Simulation summary

r²SCAN+rVV10 gives orthorhombic AgBa [No. 63] a net magnetic moment μ of 0.00 μ_B/atom.
r2SCAN predicts that LiSr5GdMg5O12 [P21/m] (remark: the magnetic order is undecided) has a net magnetic moment μ of 0.29 μ_B/atom.
r2SCAN predicts that monoclinic BiHf₁₇O₄₈Ti₆ [No. 8] has a net magnetic moment μ of 0.00 μ_B/atom.
r²SCAN+U predicts that tetragonal CrMoO₄ [No. 109] has a net magnetic moment μ of 0.67 μ_B/atom.